Simulation summary

We ran AM05 on the ZnCd2S2Se(11-20) surface (P3m1, trigonal) (6.2 Å thick layer) and found that its E_surf is 0.45 J m⁻².